* SiO2 on Si(001), Si atom (bonded to 1 F at 1.61 Å and 3 Si at 2.33 to 2.43 Å; bonded to the added F; 0.8 Å into the Si from the interface) at a Si dangling bond (backed by three Si) with added F (charge 0; at the interface) in a stack: PBEsol ΔSCF on HSE06 geometries (remark: atoms' shifts narrowly missed their lab check; one small model of the interface; the frozen core made Si's shifts 12% too large in test molecules) Si 2p core-level shift relative to the mean binding energy inside defect-free Si 0.96 eV, initial-state Si 2p CLS vs. the mean line of the defect-free Si interior 0.65 eV, screening contribution to the Si 2p binding-energy shift with respect to the average inside the silicon without the defect 0.31 eV
* SiO2 on the (0001) and (000-1) surfaces of 4H-SiC, Si atom (bonded to 3 O at 1.61 to 1.64 Å and 1 C at 1.87 Å; 3.8 Å from the defect's centre; 1.2 Å into the amorphous SiO2 from the interface at the C face (000-1) of 4H-SiC) at interstitial H (charge +1; at the interface at the C face (000-1) of 4H-SiC) in a stack: PBEsol ΔSCF on HSE06 geometries (remark: atoms' shifts narrowly missed their lab check; one small model of the interface; the frozen core made Si's shifts 12% too large in test molecules) Si 2p binding energy shift with respect to the same atom without the defect 0.54 eV, Si 2p core-level shift in the initial-state approximation, with respect to the same atom in the absence of the defect 0.56 eV, Si 2p ΔBE, final-state part (with defect minus without, same atom) -0.02 eV